* Ga2AlPAs2 in Imm2, -1% biaxial strain in the (001) plane: HSE06@PBE calculated energy band gap 1.89 eV
* Ge4Ni3Pt in Pm: r2SCAN (remark: doubtful: it includes the strain energy of another functional's geometry) ΔHf -0.32 eV atom⁻¹
* FeLi2MnO4 in P2, -0.5% biaxial strain in the (001) plane: PBE mean atomic volume 9.1 Å³ per atom
* H4LiNaPd in I-4m2: PBE conduction-band effective mass 0.41 m₀
* C7HfTa4W2 in R3m: PET-OMat-S (machine-learned potential) ΔHf -0.46 eV atom⁻¹
* ClLiO2S2 in Imm2: HSE06@PBE calculated direct gap Eg,dir 3.498 eV
* gadolinium cuprate in I4/mmm, +3% biaxial strain in the (001) plane, other dimensions held: PBE mean nearest-neighbor separation 2.193 angstrom, minimum distance from Cu to its nearest neighbors 2.015 angstrom, largest Cu–ligand distance in the first coordination shell 2.015 angstrom
* Ag2CuSn in P3m1: PBEsol DOS near EF (about ±0.2 eV) 0.346 states/eV per atom
* Al3Cr in Pm-3m, on the lattice of CrIr3: MACE-MPA-0 (machine-learned potential) (remark: without LO-TO splitting) highest Γ-point phonon frequency 340 1/cm
* ordered Ta0.5Nb0.5C in P-6: PET-MAD-S 1.6 (machine-learned potential) bulk elastic modulus 264 GPa
* TiCo2Al2 in I4/mmm: PBE ΔHf -0.33 eV atom⁻¹
* Pb6SeTe5 in C2/m: GFN1-xTB (tight binding) bulk elastic modulus 95 GPa
* gallium antimonide in I-4m2: PBEsol mean atomic volume 22.8 Å³ per atom
* Br2MnO2Ti in Pmm2, -1% biaxial strain in the (001) plane: rev-vdW-DF2 mean atomic volume 18.4 Å³ per atom
* rhombohedral bismuth ferrite: MS2 (remark: not the ground state) DOS near EF (about ±0.2 eV) 0.599 states/eV per atom, electron spin polarization in an energy window around EF -99.99 %, largest local spin magnetic moment μ_spin 0.778 μB; vs observed: ordered moment 3.8 μB (for Fe, approximate)
* O6Pb2SnTi in Pmm2: r2SCAN mean atomic volume 13.2 Å³ per atom
* ordered GaP0.8As0.2 in R3m: PBE ΔHf -0.41 eV atom⁻¹
* cadmium sulfide in P63mc, on the lattice of CdSe: revPBE+D3(BJ) bulk elastic modulus 31 GPa; vs observed: unstrained CdS (hexagonal, P63mc): bulk modulus 59 GPa (polycrystal, 293 K)
* zirconium diselenide in P-3m1, +2% uniaxial strain along [1-100], other dimensions held: LDA calculated energy band gap 0.00 eV; vs observed: unstrained ZrSe2 (C6 (CdI2 type), P-3m1): optical gap 1.2 eV (298 K)
* CoNa2O4Sn in C2/m, +2% biaxial strain in the (001) plane: PBE largest local spin magnetic moment μ_spin 2.506 μB, total energy per atom referenced to zero strain 5.395 meV/atom, direction-averaged in-plane stress σip (positive for tension) 3.505 GPa
* nickel subsulfide in R32: PBE unit cell dimension a 5.725 angstrom, lattice constant c 7.131 angstrom, ρ 5.912 g cm⁻³, mean nearest-neighbor separation 2.255 angstrom, minimum distance from Ni to its nearest neighbors 2.255 angstrom, largest Ni–ligand distance in the first coordination shell 2.537 angstrom; vs observed: a = 5.745, c = 7.139 Å, density 5.91 g/cm³ (hazelwoodite, from unit cell)
* HfNbCN in P-6m2: PET-MAD-S 1.6 (machine-learned potential) arithmetic mean of the Voigt and Reuss shear moduli 102.0 GPa, Hill-averaged Young's modulus 259.5 GPa, Poisson's ratio (Hill) 0.272, longitudinal wave velocity of the polycrystalline aggregate 5.962 km/s, aggregate shear-wave velocity VS 3.338 km/s, ΘD (elastic) 464.8 K
* perovskite barium zirconium sulfide, +3% biaxial strain in the (100) plane: PBEsol total energy per atom referenced to zero strain 11.21 meV/atom, direction-averaged in-plane stress σip (positive for tension) 2.503 GPa
* Li5O5Sb in C2/m, +3% uniaxial strain along [001], other dimensions held: PBEsol mean nearest-neighbor separation 1.994 angstrom, minimum distance from Li to its nearest neighbors 1.974 angstrom, largest Li–ligand distance in the first coordination shell 2.236 angstrom
* AuLiMgSn in F-43m: PBEsol (remark: without LO-TO splitting) highest Γ-point phonon frequency 303 1/cm
* AlAs6Ga3In2 in P1, +2.4% biaxial strain in the (001) plane, other dimensions held: r2SCAN calculated direct gap Eg,dir 0.436 eV
* ordered WSe1.75Te0.25 in Cm, +0.8% uniaxial strain along [010]: PBE+D3(BJ) mean atomic volume 20.5 Å³ per atom
* CaHgOS in P63mc, -1.6% biaxial strain in the (0001) plane: SevenNet-0 (machine-learned potential) lowest ω_opt(Γ) (< 0 if imaginary) 25.04 1/cm
* β-magnesium pyrophosphate in C2/m: HSE06@PBE calculated energy band gap 7.56 eV
* CoNi2Si6 in I4/mmm, +1% uniaxial strain along [100]: GFN1-xTB (tight binding) total energy per atom referenced to zero strain 0.418 meV/atom, uniaxial stress σ (positive in tension) 0.973 GPa
* NbAl2 in Fm-3m: PBE mean magnitude of the group velocity on the Fermi surface 3.732 10⁵ m/s
* ordered Al0.5Ga0.5As in Cm, Cm order with 56% unlike pairs: PBEsol ΔHf -0.36 eV atom⁻¹